1. germanium (100)-(2×1) surface passivated with one OH and one H per dimer, OH groups in a line on one side of the dimer row, reaction O-H* + SiMe3(NMe2) → O-SiMe3* + HNMe2 (first ligand exchange), 1.28 nm² surface cell: r2SCAN+rVV10 difference in zero-point energy between the transition state and the adsorbed state 0.03 eV, zero-point vibrational energy (ZPVE) correction to the TS energy, relative to the separated reactants 0.04 eV, ZPE shift of the initial-state adsorption energy (before reaction) 0.01 eV, zero-point vibrational energy (ZPVE) correction to the reaction energy between separated reactants and separated products 0.06 eV